Computed values

The neutral Hg vacancy in trigonal ordered Cd₀.₅Hg₀.₅Se (space group P3m1) (36-atom simulation cell) was studied in r2SCAN0, where its total magnetic moment per cell equals 2 μB and its max. atomic spin moment ms equals 0.182 μB. Within PBE, Sb substituting for Si (site 2 of 2) in tetragonal ordered Ge₀.₅Si₂.₅N₄ (space group I-4) (substitution level 1/10) (remark: doubtful: the moment doesn't fit the electron count, so bands are partly filled on this k-mesh) is found to have a total magnetic moment per cell of 0.777 μB and a max. atomic spin moment ms of 0.142 μB. Within PBEsol, a neutral B interstitial in MnS (space group R-3m) (28-atom cell) is found to have a total magnetic moment per cell of 3 μB and a max. atomic spin moment ms of 3.841 μB. Br substituting for S (site 3 of 3) in ZrS3 (space group P21/m) (under +2% of biaxial strain in the (001) plane, 1 in 24) was studied in LDA (remark: doubtful), where its total magnetic moment per cell equals 0.333 μB and its max. atomic spin moment ms equals 0.173 μB. Within r2SCAN, Ti substituting for Nb in rhombohedral Li₂TaNbO₆ (space group R3) (substitution level 1/4) is found to have a total magnetic moment per cell of 1 μB and a max. atomic spin moment ms of 0.120 μB. Al substituting for Sn in orthorhombic Cu₂FeSnS₄ (space group Fmm2) (substitution level 1/4) was studied in r2SCAN (remark: doubtful), where its total magnetic moment per cell equals 0.183 μB and its max. atomic spin moment ms equals 3.231 μB. Within HSEsol, W substituting for Nb in monoclinic NbV₃O₈ (space group C2/m) (substitution level 1/4) is found to have a total magnetic moment per cell of 17 μB and a max. atomic spin moment ms of 1.344 μB. As substituting for Se (site 2 of 4) in WSSe (space group P3m1) (1 in 12) was studied in PBE+D3(BJ) (remark: doubtful), where its total magnetic moment per cell equals 0.249 μB and its max. atomic spin moment ms equals 0.033 μB. Within PBE, Cd substituting for In in rhombohedral InAlS₃ (space group R3c) (substitution level 1/6) (remark: doubtful: the moment doesn't fit the electron count, so bands are partly filled on this k-mesh) is found to have a total magnetic moment per cell of 0.742 μB and a max. atomic spin moment ms of 0.063 μB. Within r2SCAN, a neutral Si vacancy in SnSiO4 (space group P-421m) (24-atom cell) is found to have a total magnetic moment per cell of 4 μB and a max. atomic spin moment ms of 0.621 μB. Within r2SCAN, C substituting for N (site 4 of 4) in monoclinic In₂GaAlN₄ (space group Pm) (substitution level 1/16) is found to have a total magnetic moment per cell of 0.926 μB and a max. atomic spin moment ms of 0.277 μB. Within LAK, In substituting for Mg in rutile MgF₂ (space group P4₂/mnm) (substitution level 1/8) is found to have a total magnetic moment per cell of 1 μB and a max. atomic spin moment ms of 0.459 μB. Within r2SCAN+D3(BJ), Br substituting for S in trigonal Ga₄TeSe₂S (space group P3m1) (substitution level 1/4) (remark: doubtful: the moment doesn't fit the electron count, so bands are partly filled on this k-mesh) is found to have a total magnetic moment per cell of 0.666 μB and a max. atomic spin moment ms of 0.039 μB. Within LDA, Cd substituting for Al in rhombohedral ScAlO₃ (space group R3c) (substitution level 1/8) is found to have a total magnetic moment per cell of 1 μB and a max. atomic spin moment ms of 0.098 μB. P substituting for S (site 3 of 4) in HfSnS4 (space group P3m1) (1 in 16) was studied in r2SCAN, where its total magnetic moment per cell equals 1 μB and its max. atomic spin moment ms equals 0.263 μB. Within r2SCAN, Se substituting for Br in tetragonal RbBr (space group P4/mmm) (25% Se-doped, under +1% (001) epitaxial strain) (remark: doubtful: it relaxed to a cell whose proportions differ from the given one's by over 8%) is found to have a total magnetic moment per cell of 1 μB and a max. atomic spin moment ms of 0.351 μB. Within SCAN, the neutral Mn vacancy in galaxite (MnAl₂O₄) (28-atom simulation cell) is found to have a total magnetic moment per cell of 5.002 μB and a max. atomic spin moment ms of 4.163 μB. Within PBEsol, N substituting for O (site 1 of 4) in GeSiO4 (space group P21) (1 in 16) is found to have a total magnetic moment per cell of 1 μB and a max. atomic spin moment ms of 0.534 μB. Within LDA, the neutral Ni vacancy in rhombohedral NiPtF₆ (space group R-3) (32-atom simulation cell) is found to have a total magnetic moment per cell of 7.985 μB and a max. atomic spin moment ms of 1.615 μB. Within PBE+D3(BJ), Cl substituting for S (next to 3 Hf) in trigonal Hf₂ZrS₂Se₄ (space group P3m1) (12.5% Cl doping) (remark: doubtful) is found to have a total magnetic moment per cell of 0.158 μB and a max. atomic spin moment ms of 0.026 μB. Within BLYP, Ag substituting for Cd (site 5 of 7) in trigonal ordered Cd₀.₈₇₅Zn₀.₁₂₅Se (space group P3m1) (substitution level 1/21) (remark: doubtful) is found to have a total magnetic moment per cell of 0.427 μB and a max. atomic spin moment ms of 0.070 μB. Within LDA, Pb substituting for Ga (site 3 of 4) in Ga2AlP3 (space group P3m1) (1 in 12) (remark: doubtful) is found to have a total magnetic moment per cell of 0.000 μB and a max. atomic spin moment ms of 0.000 μB. Neutral S on the Na site (site 2 of 2) in beta-NaS (32-atom simulation cell) was studied in PBE, where its total magnetic moment per cell equals 0.997 μB and its max. atomic spin moment ms equals 0.263 μB. Within PBEsol, Mo substituting for vanadium in tetragonal ZrVF₆ (space group I4/mmm) (substitution level 1/4) is found to have a total magnetic moment per cell of 1 μB and a max. atomic spin moment ms of 2.087 μB. Hf substituting for Sc in Sc2O2S (space group P63/mmc) (1 in 12) was studied in PBE (remark: doubtful), where its total magnetic moment per cell equals 0.000 μB and its max. atomic spin moment ms equals 0.000 μB. Within PBEsol, a neutral O vacancy (3-fold site) in MnSnO4 (space group P2/m) (24-atom cell) is found to have a total magnetic moment per cell of 12 μB and a max. atomic spin moment ms of 2.469 μB. Within r2SCAN, N substituting for O (site 3 of 8) in triclinic Y₂TaNbO₈ (space group P1) (substitution level 1/16) is found to have a total magnetic moment per cell of 1 μB and a max. atomic spin moment ms of 0.555 μB. A neutral H interstitial in monoclinic GaAl₂PAs₂ (space group Pm) (24-atom simulation cell) was studied in r2SCAN+D3(BJ) (remark: doubtful), where its total magnetic moment per cell equals 0.417 μB and its max. atomic spin moment ms equals 0.066 μB. A neutral Mo-on-Se antisite (site 3 of 3) in Mo4SSe3Te4 (space group P3m1) (48-atom cell) was studied in vdW-DF-cx, where its total magnetic moment per cell equals 1.998 μB and its max. atomic spin moment ms equals 1.363 μB. A neutral F vacancy in CaF2 (space group Fm-3m) (24-atom cell) was studied in PBEsol, where its total magnetic moment per cell equals 1 μB and its max. atomic spin moment ms equals 0.028 μB. Within PBE, Li substituting for Be in quartz-type BeF₂ (space group P3₁21) (11.1% Li doping) is found to have a total magnetic moment per cell of 1 μB and a max. atomic spin moment ms of 0.204 μB. C substituting for N (site 3 of 3) in trigonal Ga₅AlN₆ (space group P31m) (5.56% C doping) was studied in BLYP (remark: doubtful: the moment doesn't fit the electron count, so bands are partly filled on this k-mesh), where its total magnetic moment per cell equals 0.850 μB and its max. atomic spin moment ms equals 0.177 μB.